Crystal & Symmetry & Case & Theory & Remark & Result \\
\hline
InB2P2Sb & P3m1 & - & DFT-r2SCAN & - & ρ_calc 4.841 g cm⁻³; mean NN distance 2.170 Å; unit-cell parameter a 3.691 Å; cell parameter along the c axis 9.307 Å; In-site bond length averaged over the 4 nearest neighbours 2.461 Å \\
HfTiZrPd & P4mm & - & MS2 & doubtful: it includes the strain energy of another functional's geometry & ΔHf -0.3 eV atom⁻¹ \\
V4GaGe & P4/mmm & - & DFT-HSE06 & - & theoretical energy band gap 0.0 eV \\
Ga5Al2As4Sb3 & R3m & (10-10) plane strained biaxially by -1% & DFT-PBEsol & - & elastic strain energy 1.822 meV/atom; direction-averaged in-plane stress σip (positive for tension) -1.214 GPa \\
ordered K0.5Na0.5SnCl3 & R3 & - & DFT-PBEsol & - & second-order elastic constant C13 10.12 GPa; second-order elastic constant C33 15.15 GPa; second-order elastic constant C44 5.01 GPa; ν_VRH 0.395; polycrystalline longitudinal sound velocity 2.462 km s⁻¹; aggregate shear-wave velocity VS 1.024 km s⁻¹ \\
NiCuTe & F-43m & (001)-plane biaxial strain: -3%, cell clamped out of plane & DFT-PBEsol & without LO-TO splitting & highest phonon wavenumber at q = 0 (without LO–TO splitting) 260 cm⁻¹ \\
Ga2In2BN5 & Imm2 & - & DFT-HSE06 & - & theoretical smallest direct gap 1.864 eV \\
Cd2SnSiN4 & I-4 & - & PET-OMAD-S (machine-learned potential) & without LO-TO splitting & highest phonon wavenumber at q = 0 (without LO–TO splitting) 779 cm⁻¹ \\